At the revTPSS level, Mn3Sn in P63/mmc (spins alternating (0001) planes) shows a volume per atom of 13 Å³/atom.

At the PBE+D3(BJ) level, vanadium tungsten molybdenum sulfide (V2WMoS8) in P-6m2, no. 187 shows a total magnetic moment per atom of 0.1 μB/atom.

At the PBE+D3(BJ) level, 1T-tin(IV) selenide in P-3m1, no. 164 (ε_biax = -1.5% in the (0001) plane) shows an E_strain of 4.233 meV/atom and a ⟨σ∥⟩ (tension positive) of -1.805 GPa.

At the DFT (PBE) level, a sheet of MgSnS2 shows a mean nearest-neighbor separation of 2.502 Å, a geometric thickness (center to center of the outermost atoms) of 4.748 Å, a lattice parameter a of 4.031 Å and a ⟨d⟩ from the Mg site to its 3 NNs of 2.333 Å.

At the GFN1-xTB (tight binding) level, ordered Sn0.5Si0.5C4 in Cm, no. 8 shows a volume per atom of 8 Å³/atom.

According to PBE+D3(BJ), MgH4ZnO4 in P2/m, no. 10 has a volume per atom of 8 Å³/atom.

At the DFT (PBEsol) level, titanium molybdenum nitride (Ti3MoN2) in Imm2, no. 44 (+3% [001] uniaxial strain) shows a volume per atom of 12 Å³/atom.

At the AM05 level, chromium molybdenum oxide (Cr2MoO9) in P4/mmm, no. 123 (external pressure of 5 GPa) shows a volume per atom of 12 Å³/atom.

According to DFT (PBEsol), ordered PbSe0.5Te0.5 in R-3m, no. 166 has a me* of 0.12 m0.

At the DFT (PBE) level, ordered GaAs0.4Sb0.6 in R3m, no. 160 (+3% axial strain along [0001] at fixed cross-section) shows an E_strain of 7.297 meV/atom and an axial stress under uniaxial loading (tensile positive) of 2.887 GPa.

According to r²SCAN+rVV10, CdCl2-type nickel(II) chloride (remark: without LO-TO splitting) has a highest-frequency Γ mode without LO–TO splitting of 277 cm-1.

According to DFT (PBEsol), Sc2B3N5 in C2, no. 5 has a calculated band gap Eg of 1.7 eV.